Computed values

Within r²SCAN shifted to the HSE06 gap, MgZnS2 (space group Pmc21) is found to have an onset of direct absorption at 1 per μm of 3.91 eV, a calculated onset above band gap of 0.02 eV, an onset of direct absorption at 10 per μm of 4.99 eV, a direct absorption at 589 nm of 0.00 per μm and an efficiency of an ideal solar cell 0.5 μm thick by direct absorption of 0.1 %. Within DFT (r2SCAN), monoclinic La2(SeO4)3 (space group No. 15) is found to have a mean Bader charge (La) of 2.35 e, a mean Bader charge (Se) of 3.02 e and a mean Bader charge (O) of -1.15 e. Within DFT (r2SCAN), orthorhombic LaSnSi (space group No. 63) is found to have a nearest neighbours (Si–Si) of 2.41 Å, a nearest neighbours (Sn–Sn) of 3.00 Å and a nearest neighbours (La–Si) of 3.16 Å. cubic La8MgAl7O24 (space group No. 221) was studied in DFT (r2SCAN), where its bulk modulus equals 201 GPa. rhombohedral Li3Ni3IO8 (space group No. 166) was studied in r²SCAN+U shifted to the HSE06 gap, where its refractive index at long wavelengths equals 1.89, its electronic permittivity equals 3.57, its refractive index at 589 nm equals 1.93, its birefringence at long wavelengths equals 0.086, its birefringence at 589 nm equals 0.096 and its onset of direct absorption at 1 per μm equals 3.63 eV. Within DFT (r2SCAN), tetragonal Ca2PdZn4Ga3 (space group No. 115) is found to have a resistivity times mean free path along worst axis of 24.7 ×10⁻¹⁶ Ω m². Within DFT (r2SCAN), orthorhombic Ca2Pd4Ge3 (space group No. 64) is found to have an electrons per atom (filled shells, Pd 4d) of 9.4, a band centre from the Fermi level (filled shells, Pd 4d) of -3.51 eV, an electrons per atom (filled shells, Ge 4s) of 1.5, a band centre from the Fermi level (filled shells, Ge 4s) of -8.85 eV, an electrons per atom (filled shells, Ge 4p) of 3.1 and a band centre from the Fermi level (filled shells, Ge 4p) of -3.40 eV. Within DFT (r2SCAN), cubic Si64F (space group No. 215) is found to have a mean Bader basin volume (Si) of 20.1 Å³ and a mean Bader basin volume (F) of 10.5 Å³. Within DFT (r2SCAN), La11Ir4In9 (space group Cmmm) is found to have a volume of 27.9 Å³/atom. Within DFT (r2SCAN), double perovskite Sr2TmRuO6 is found to have an electron mass (along b) of 0.60 m_e and an electron mass (along a) of 0.71 m_e. Within hybrid DFT (HSE06), triclinic TlBaFe2Br8 (space group No. 1) is found to have a calculated least direct gap of 1.57 eV and a calculated band gap with spin-orbit coupling of 1.56 eV. tetragonal Sr2AgZn4Sn3 (space group No. 115) was studied in DFT (r2SCAN), where its mean Bader charge (Sr) equals 1.39 e, its mean Bader charge (Ag) equals -0.49 e, its mean Bader charge (Zn) equals -0.11 e and its mean Bader charge (Sn) equals -0.62 e.